Calculated properties

- FeNiB₂, film, in (010) orientation,, ~9 Å thick, indexed on the ordered crystal's axes: r²SCAN density of states within about 0.2 eV of the Fermi level 0.373 states/eV per atom
- monoclinic K₆Si₂O₇ (P2₁/c), oxygen-site chlorine (ClO) (site 3 of 4), 1/14 substitution: PBE+D3(BJ) (remark: doubtful: it includes the strain energy of another functional's geometry) substitution energy 3.7 eV
- hexagonal CaZn₃Cu₂ (P6/mmm): r²SCAN calculated band gap 0.0 eV
- VO2, (100) film, about 9 Å thick: GGA-PBEsol net magnetic moment 0.3 μB per atom
- triclinic Na₂AgBi₃S₆ (P-1), neutral bismuth monovacancy (VBi) (site 1 of 2), 24-atom simulation cell, with respect to the elemental phases: GGA-PBE formation energy 2.9 eV
- rhombohedral Ta₂VB₆ (R-3m), neutral interstitial boron (Bᵢ), 36-atom simulation cell, with respect to the elemental phases: r²SCAN formation energy 5.7 eV
- InSb, (110) surface plane, film thickness 6.9 Å: optB88-vdW ionization potential 4.6 eV [observed: ionisation energy 4.77 eV (single crystal, (110) face, 300 K, p-type, 5e14 cm-3, photoelectric emission)]
- hexagonal Pd₂Si (P-62m), (10-10) surface plane, film thickness 11.1 Å: r²SCAN (remark: doubtful: it includes the strain energy of another functional's geometry) surface energy 1.6 J/m²
- TiIrO4 (Cmmm), (100) surface, 6.4 Å film: GGA-PBE (remark: doubtful: it includes the strain energy of another functional's geometry) surface energy 1.1 J/m²
- InGaAlN3 (P3m1): HSE calculated widest gap near the Fermi level 1.988 eV, calculated gap between filled and empty levels 1.988 eV
- B4N3P (Cm): GGA-PBEsol volume 9 Å³ per atom
- Si, (110) surface plane, H-passivated thin film, t = 15.5 Å: GGA-PBE surface energy relative to the bulk and H2 molecules 0.145 J/m²
- ZrNCl (R-3m), neutral Zr vacancy, 24-atom cell: PBE+D3(BJ) (remark: doubtful: the cell may not be fully relaxed) mean outward shift of the defect site's first shell of neighbours 0.123 Å, largest shift of a host atom 0.153 Å
- triclinic Ge₁₁Si₃ (P1): GGA-PBEsol lattice constant a 3.975 Å, lattice constant b 6.880 Å, lattice constant c 11.91 Å
- T′-phase La₂CuO₄, (100) surface plane, film thickness 9.9 Å: optB88-vdW calculated band gap 0.0 eV
- zinc-blende HgSe: r²SCAN calculated gap between filled and empty levels 0.000 eV